First-principles data

## ZrNi2Si2 [I4/mmm], Y substituting for Zr, 1 in 5
HISS results
electronic density of states near the Fermi level (within about 0.4 eV): 0.333 states/eV per atom

## BaIrZnIn [R3m]
optB88-vdW results
electronic density of states near the Fermi level (within about 0.4 eV): 0.580 states/eV per atom

## Ti₄Nb₃ [P2₁/m], neutral v_Nb defect (site 1 of 3), calculated in a cell of 28 atoms
HSEsol results
electronic density of states near the Fermi level (within about 0.4 eV): 1.012 states/eV per atom

## MnFe2Co2 [C2/m]
r²SCAN results
electronic density of states near the Fermi level (within about 0.4 eV): 0.723 states/eV per atom
spin polarization ratio near the Fermi energy: -54.10 %
largest local spin magnetic moment μ_spin: 3.392 μB

## Mg3YCu8 [Cm], Ag substituting for Cu (site 1 of 4), 1 in 24
HSE results
electronic density of states near the Fermi level (within about 0.4 eV): 0.381 states/eV per atom

## Pd₄Zn₂GaSn [P4/mmm], neutral v_Pd defect, calculated in a cell of 32 atoms
r²SCAN results
electronic density of states near the Fermi level (within about 0.4 eV): 0.345 states/eV per atom

## Co₅Cu₂Al₇ [P4/mmm]
r²SCAN results
electronic density of states near the Fermi level (within about 0.4 eV): 0.379 states/eV per atom

## TaNbMo₂ [P4/mmm]
HSE results
electronic density of states near the Fermi level (within about 0.4 eV): 0.586 states/eV per atom

## Sn₅HgSe₆ [C2/m], Pb_Sn defect (site 1 of 3), 1/15 substitution
HSE results
electronic density of states near the Fermi level (within about 0.4 eV): 0.102 states/eV per atom

## Ba₂IrO₄ [I4/mmm], neutral v_Ir defect, calculated in a cell of 35 atoms
mBEEF results
electronic density of states near the Fermi level (within about 0.4 eV): 0.575 states/eV per atom

## CaY3Pt8 [P3m1], Ir substituting for Pt (site 2 of 4), 1 in 24
r²SCAN results
electronic density of states near the Fermi level (within about 0.4 eV): 0.599 states/eV per atom

## Ba6GaSb2 [P31m], neutral Ga interstitial, 27-atom cell
HSE results
electronic density of states near the Fermi level (within about 0.4 eV): 0.530 states/eV per atom